First-principles data

With transition-state theory with Eckart tunneling on PW6B95-D3(BJ)//ωB97X-D3(BJ), we obtain for the gas-phase abstraction Mo((CH3)3CN)2Cl2 + OH → Mo(CH3C(CH2)(CH3)N)((CH3)3CN)Cl2 + H2O (remark: not checked against measurements) a log10 rate constant (cm3 molecule-1 s-1, 100 °C, high-P limit) of -11.4, a log10 rate constant (cm3 molecule-1 s-1, 200 °C, high-P limit) of -11.7, a log10 rate constant (cm3 molecule-1 s-1, 300 °C, high-P limit) of -11.9 and a log10 rate constant (cm3 molecule-1 s-1, 400 °C, high-P limit) of -12.1. Calculations on the gas-phase protolysis ScCp2Cl + N2H4 → Sc(NH2NH)CpCl + CpH with transition-state theory with Eckart tunneling on ωB97M-V//ωB97X-D3(BJ) (remark: this method missed its lab check on rates) yield a log10 rate constant (cm3 molecule-1 s-1, 100 °C, high-P limit) of -22.9, a log10 rate constant (cm3 molecule-1 s-1, 200 °C, high-P limit) of -21.2, a log10 rate constant (cm3 molecule-1 s-1, 300 °C, high-P limit) of -20.1 and a log10 rate constant (cm3 molecule-1 s-1, 400 °C, high-P limit) of -19.3. Calculations on the gas-phase addition WOCl4 + HCOOH → W(HCOO)(OH)Cl4 with transition-state theory with Eckart tunneling on ωB97M-V//ωB97X-D3(BJ) (remark: not checked against measurements; may be far slower at low pressure) yield a log10 rate constant (cm3 molecule-1 s-1, 100 °C, high-P limit) of -22.0, a log10 rate constant (cm3 molecule-1 s-1, 200 °C, high-P limit) of -20.4, a log10 rate constant (cm3 molecule-1 s-1, 300 °C, high-P limit) of -19.2 and a log10 rate constant (cm3 molecule-1 s-1, 400 °C, high-P limit) of -18.4. Calculations on the protolytic elimination of HI from SiH2I2 + (CH3)2NNH2 to form SiH2INHN(CH3)2 in the gas phase with transition-state theory with Eckart tunneling on ωB97M-V//ωB97X-D3(BJ) (remark: this method missed its lab check on rates) yield a log10 rate constant (cm3 molecule-1 s-1, 100 °C, high-P limit) of -16.6, a log10 rate constant (cm3 molecule-1 s-1, 200 °C, high-P limit) of -16.3, a log10 rate constant (cm3 molecule-1 s-1, 300 °C, high-P limit) of -16.1 and a log10 rate constant (cm3 molecule-1 s-1, 400 °C, high-P limit) of -15.9. With transition-state theory with Eckart tunneling on PW6B95-D3(BJ)//ωB97X-D3(BJ), we obtain for the gas-phase protolysis Sn(OH)2Cl2 + H2O → Sn(OH)3Cl + HCl (remark: the same calculation in ωB97M-V missed its lab check on rates) a log10 rate constant (cm3 molecule-1 s-1, 100 °C, high-P limit) of -20.5, a log10 rate constant (cm3 molecule-1 s-1, 200 °C, high-P limit) of -19.1, a log10 rate constant (cm3 molecule-1 s-1, 300 °C, high-P limit) of -18.2 and a log10 rate constant (cm3 molecule-1 s-1, 400 °C, high-P limit) of -17.6. With transition-state theory with Eckart tunneling on PW6B95-D3(BJ)//ωB97X-D3(BJ), we obtain for the protolytic elimination of HCl from SiH2Cl2 + PH3 to form PH2SiH2Cl in the gas phase (remark: the same calculation in ωB97M-V missed its lab check on rates) a log10 rate constant (cm3 molecule-1 s-1, 100 °C, high-P limit) of -33.1, a log10 rate constant (cm3 molecule-1 s-1, 200 °C, high-P limit) of -28.9, a log10 rate constant (cm3 molecule-1 s-1, 300 °C, high-P limit) of -26.0 and a log10 rate constant (cm3 molecule-1 s-1, 400 °C, high-P limit) of -23.9. Calculations on the protolytic elimination of CH3CHCH2 from Mo(CH2CHCH2)4 + N2H4 to form Mo(CH2CHCH2)3(NH2NH) in the gas phase with transition-state theory with Eckart tunneling on ωB97M-V//ωB97X-D3(BJ) (remark: this method missed its lab check on rates) yield a log10 rate constant (cm3 molecule-1 s-1, 100 °C, high-P limit) of -28.2, a log10 rate constant (cm3 molecule-1 s-1, 200 °C, high-P limit) of -25.3, a log10 rate constant (cm3 molecule-1 s-1, 300 °C, high-P limit) of -23.4 and a log10 rate constant (cm3 molecule-1 s-1, 400 °C, high-P limit) of -21.9. Calculations on the gas-phase protolysis WH2Cp2 + HBr → WHCp2Br + H2 with transition-state theory with Eckart tunneling on ωB97M-V//ωB97X-D3(BJ) (remark: this method missed its lab check on rates) yield a log10 rate constant (cm3 molecule-1 s-1, 100 °C, high-P limit) of -26.3, a log10 rate constant (cm3 molecule-1 s-1, 200 °C, high-P limit) of -23.5, a log10 rate constant (cm3 molecule-1 s-1, 300 °C, high-P limit) of -21.6 and a log10 rate constant (cm3 molecule-1 s-1, 400 °C, high-P limit) of -20.2. With transition-state theory with Eckart tunneling on PW6B95-D3(BJ)//ωB97X-D3(BJ), we obtain for the gas-phase silylation Co(Me-amd)2 + SiH4 → Co(Me-amd)(SiH3) + HMe-amd (HMe-amd: N,N'-dimethylacetamidine, Me-amd: N,N'-dimethylacetamidinate) (remark: not checked against measurements) a log10 rate constant (cm3 molecule-1 s-1, 100 °C, high-P limit) of -24.5, a log10 rate constant (cm3 molecule-1 s-1, 200 °C, high-P limit) of -21.9, a log10 rate constant (cm3 molecule-1 s-1, 300 °C, high-P limit) of -20.2 and a log10 rate constant (cm3 molecule-1 s-1, 400 °C, high-P limit) of -19.0. Calculations on the homogeneous gas-phase reaction of the Sn(N(CH3)2)4 precursor with Si2H6 (silylated product Sn(N(CH3)2)3(SiH3), byproduct SiH3N(CH3)2) with transition-state theory with Eckart tunneling on PBE0-D3(BJ)//ωB97X-D3(BJ) (remark: not checked against measurements) yield a log10 rate constant (cm3 molecule-1 s-1, 100 °C, high-P limit) of -26.5, a log10 rate constant (cm3 molecule-1 s-1, 200 °C, high-P limit) of -24.2, a log10 rate constant (cm3 molecule-1 s-1, 300 °C, high-P limit) of -22.7 and a log10 rate constant (cm3 molecule-1 s-1, 400 °C, high-P limit) of -21.6. With transition-state theory with Eckart tunneling on PBE0-D3(BJ)//ωB97X-D3(BJ), we obtain for the protolytic elimination of CH4 from Al(CH3O)(CH3)2 + CH3OH to form Al(CH3O)2(CH3) in the gas phase (remark: the same calculation in ωB97M-V missed its lab check on rates; overstated, as the saddle lies below the reactants) a log10 rate constant (cm3 molecule-1 s-1, 100 °C, high-P limit) of -11.9, a log10 rate constant (cm3 molecule-1 s-1, 200 °C, high-P limit) of -12.5, a log10 rate constant (cm3 molecule-1 s-1, 300 °C, high-P limit) of -12.8 and a log10 rate constant (cm3 molecule-1 s-1, 400 °C, high-P limit) of -13.0. Calculations on the gas-phase abstraction reaction of SiH2Cl2 with GeH3 to give SiH2Cl and GeH3Cl with transition-state theory with Eckart tunneling on PBE0-D3(BJ)//ωB97X-D3(BJ) yield a log10 rate constant (cm3 molecule-1 s-1, 100 °C, high-P limit) of -24.3, a log10 rate constant (cm3 molecule-1 s-1, 200 °C, high-P limit) of -22.0, a log10 rate constant (cm3 molecule-1 s-1, 300 °C, high-P limit) of -20.4 and a log10 rate constant (cm3 molecule-1 s-1, 400 °C, high-P limit) of -19.3. Calculations on the gas-phase oxygen transfer NbHCp2 + N2O → NbH(O)Cp2 + N2 with transition-state theory with Eckart tunneling on PW6B95-D3(BJ)//ωB97X-D3(BJ) (remark: the same calculation in ωB97M-V missed its lab check on rates; needs a change of spin, so may be far slower; a far lower saddle may exist; overstated, as the saddle lies below the reactants) yield a decadic logarithm of the infinite-pressure rate coefficient in cm³ s⁻¹ molecule⁻¹ for the singlet route at 100 °C of -9.4, a decadic logarithm of the infinite-pressure rate coefficient in cm³ s⁻¹ molecule⁻¹ for the singlet route at 200 °C of -9.5, a decadic logarithm of the infinite-pressure rate coefficient in cm³ s⁻¹ molecule⁻¹ for the singlet route at 300 °C of -9.8 and a decadic logarithm of the infinite-pressure rate coefficient in cm³ s⁻¹ molecule⁻¹ for the singlet route at 400 °C of -10.3. With transition-state theory with Eckart tunneling on r²SCAN-D4//ωB97X-D3(BJ), we obtain for the gas-phase protolysis MoOF4 + (CH3)2NNH2 → MoO(CH3N(CH3)NH)F3 + HF (remark: the same calculation in ωB97M-V missed its lab check on rates; overstated, as the saddle lies below the reactants) a log10 rate constant (cm3 molecule-1 s-1, 100 °C, high-P limit) of -11.2, a log10 rate constant (cm3 molecule-1 s-1, 200 °C, high-P limit) of -12.1, a log10 rate constant (cm3 molecule-1 s-1, 300 °C, high-P limit) of -12.7 and a log10 rate constant (cm3 molecule-1 s-1, 400 °C, high-P limit) of -13.0. Calculations on the gas-phase reaction Ni(acac)2 + SiH2I2 → Ni(acac)I + SiH2IOC(CH3)(CHC(CH3)(O)) (acac: acetylacetonate) with transition-state theory with Eckart tunneling on r²SCAN-D4//ωB97X-D3(BJ) (remark: not checked against measurements; a ground state's spin is unsure; overstated, as the saddle lies below the reactants) yield a log10 rate constant (cm3 molecule-1 s-1, 100 °C, high-P limit) of -18.8, a log10 rate constant (cm3 molecule-1 s-1, 200 °C, high-P limit) of -18.4, a log10 rate constant (cm3 molecule-1 s-1, 300 °C, high-P limit) of -18.2 and a log10 rate constant (cm3 molecule-1 s-1, 400 °C, high-P limit) of -18.0. With transition-state theory with Eckart tunneling on PW6B95-D3(BJ)//ωB97X-D3(BJ), we obtain for the protolytic elimination of HF from SiF3I + HI to form SiF2I2 in the gas phase (remark: the same calculation in ωB97M-V missed its lab check on rates) a log10 rate constant (cm3 molecule-1 s-1, 100 °C, high-P limit) of -37.3, a log10 rate constant (cm3 molecule-1 s-1, 200 °C, high-P limit) of -32.2, a log10 rate constant (cm3 molecule-1 s-1, 300 °C, high-P limit) of -28.9 and a log10 rate constant (cm3 molecule-1 s-1, 400 °C, high-P limit) of -26.5. Calculations on the gas-phase protolysis Cu(P(CH3)3)Cp + CH3OH → Cu(P(CH3)3)(CH3O) + CpH with transition-state theory with Eckart tunneling on ωB97M-V//ωB97X-D3(BJ) (remark: this method missed its lab check on rates) yield a log10 rate constant (cm3 molecule-1 s-1, 100 °C, high-P limit) of -23.8, a log10 rate constant (cm3 molecule-1 s-1, 200 °C, high-P limit) of -21.9, a log10 rate constant (cm3 molecule-1 s-1, 300 °C, high-P limit) of -20.6 and a log10 rate constant (cm3 molecule-1 s-1, 400 °C, high-P limit) of -19.7. With transition-state theory with Eckart tunneling on PW6B95-D3(BJ)//ωB97X-D3(BJ) (ωB97X-V for some structures), we obtain for the insertion RuOF4(g) + SiF2(g) → RuO(SiF3)F3(g) (remark: the same calculation in ωB97M-V missed its lab check on rates; overstated, as the saddle lies below the reactants; may be far slower at low pressure) a log10 rate constant (cm3 molecule-1 s-1, 100 °C, high-P limit) of -13.6, a log10 rate constant (cm3 molecule-1 s-1, 200 °C, high-P limit) of -13.7, a log10 rate constant (cm3 molecule-1 s-1, 300 °C, high-P limit) of -13.7 and a log10 rate constant (cm3 molecule-1 s-1, 400 °C, high-P limit) of -13.8. With transition-state theory with Eckart tunneling on PBE0-D3(BJ)//ωB97X-D3(BJ), we obtain for the insertion CrO2Cl2(g) + SiF2(g) → CrO2(SiClF2)Cl(g) (remark: the same calculation in ωB97M-V missed its lab check on rates; may be far slower at low pressure) a log10 rate constant (cm3 molecule-1 s-1, 100 °C, high-P limit) of -15.1, a log10 rate constant (cm3 molecule-1 s-1, 200 °C, high-P limit) of -14.9, a log10 rate constant (cm3 molecule-1 s-1, 300 °C, high-P limit) of -14.7 and a log10 rate constant (cm3 molecule-1 s-1, 400 °C, high-P limit) of -14.6. With transition-state theory with Eckart tunneling on r²SCAN-D4//ωB97X-D3(BJ), we obtain for the protolytic elimination of HF from ReF6 + HCOOH to form Re(HCOO)F5 in the gas phase (remark: the same calculation in ωB97M-V missed its lab check on rates; strong spin-orbit coupling is left out) a log10 rate constant (cm3 molecule-1 s-1, 100 °C, high-P limit) of -20.2, a log10 rate constant (cm3 molecule-1 s-1, 200 °C, high-P limit) of -19.1, a log10 rate constant (cm3 molecule-1 s-1, 300 °C, high-P limit) of -18.4 and a log10 rate constant (cm3 molecule-1 s-1, 400 °C, high-P limit) of -17.8. With transition-state theory with Eckart tunneling on PBE0-D3(BJ)//ωB97X-D3(BJ), we obtain for the gas-phase protolysis Si(CH3)3(N(CH3)2) + CH3CH2OH → Si(CH3)2(N(CH3)2)(OCH2CH3) + CH4 (remark: the same calculation in ωB97M-V missed its lab check on rates) a log10 rate constant (cm3 molecule-1 s-1, 100 °C, high-P limit) of -39.8, a log10 rate constant (cm3 molecule-1 s-1, 200 °C, high-P limit) of -34.7, a log10 rate constant (cm3 molecule-1 s-1, 300 °C, high-P limit) of -31.4 and a log10 rate constant (cm3 molecule-1 s-1, 400 °C, high-P limit) of -29.0. Calculations on the gas-phase oxidative addition Pt(acac)2 + N2H4 → Pt(acac)2(NH2)2 (acac: acetylacetonate) with transition-state theory with Eckart tunneling on PW6B95-D3(BJ)//ωB97X-D3(BJ) (remark: the same calculation in ωB97M-V missed its lab check on rates; spin-contaminated; may be far slower at low pressure) yield a log10 rate constant (cm3 molecule-1 s-1, 100 °C, high-P limit) of -46.3, a log10 rate constant (cm3 molecule-1 s-1, 200 °C, high-P limit) of -39.4, a log10 rate constant (cm3 molecule-1 s-1, 300 °C, high-P limit) of -34.8 and a log10 rate constant (cm3 molecule-1 s-1, 400 °C, high-P limit) of -31.6. Calculations on the gas-phase abstraction Ta((CH3)3CN)(N(CH3)2)3 + CH3 → Ta((CH3)3CN)(CH3NCH2)(N(CH3)2)2 + CH4 with transition-state theory with Eckart tunneling on PW6B95-D3(BJ)//ωB97X-D3(BJ) (remark: not checked against measurements) yield a log10 rate constant (cm3 molecule-1 s-1, 100 °C, high-P limit) of -15.7, a log10 rate constant (cm3 molecule-1 s-1, 200 °C, high-P limit) of -15.1, a log10 rate constant (cm3 molecule-1 s-1, 300 °C, high-P limit) of -14.8 and a log10 rate constant (cm3 molecule-1 s-1, 400 °C, high-P limit) of -14.4. With transition-state theory with Eckart tunneling on PW6B95-D3(BJ)//ωB97X-D3(BJ), we obtain for the gas-phase ligand exchange Rh(acac)(cod) + BCl3 → Rh(cod)Cl + BCl2OC(CH3)(CHC(CH3)(O)) (acac: acetylacetonate, cod: 1,5-cyclooctadiene) (remark: not checked against measurements; overstated, as the saddle lies below the reactants) a log10 rate constant (cm3 molecule-1 s-1, 100 °C, high-P limit) of -14.6, a log10 rate constant (cm3 molecule-1 s-1, 200 °C, high-P limit) of -14.7, a log10 rate constant (cm3 molecule-1 s-1, 300 °C, high-P limit) of -14.8 and a log10 rate constant (cm3 molecule-1 s-1, 400 °C, high-P limit) of -14.9.